First-principles data

When H2 adsorbed on a full inhibitor layer of butylphosphonic acid (bound by BuPO3H2 + OH* → PC4H10O3* + H2O; 0.7 per nm²) on methylated amorphous SiO2 as a model for SiOCH, with 2.8 Si–CH3 nm⁻² and 1.4 OH nm⁻² (1.45 nm² periodic slab model) is calculated with r²SCAN+rVV10 (remark: one patch of a glass that a learned potential made; the slab may have a lower form), the d_min(H_molecule–O_surface) is 2.46 angstrom and the Bader charge of the adsorbate is 0.00 e.